DFT results

Compound & Symmetry & Method & Remark & Result \\
\hline
Rb4HFBr2 & P2/m & SevenNet-0 (machine-learned potential) & - & ΔEf -1.6 eV/atom \\
Hf2H4Se3S & Cm & HSE06+D3(BJ) & doubtful & electron effective mass 0.49 mₑ \\
InHgBi2Sb2 & Pm & PET-OMat-S (machine-learned potential) & - & Hill-averaged shear modulus GH 8.84 GPa; Young's modulus (Voigt–Reuss–Hill average) 23.76 GPa; ν_VRH 0.344; longitudinal acoustic velocity (polycrystalline average) 2.114 km s⁻¹; S-wave velocity of the polycrystalline material 1.031 km s⁻¹; ΘD (elastic) 108.0 K \\
MnPbO3 & R-3 & r2SCAN meta-GGA & - & mean atomic volume 16 A^3/atom \\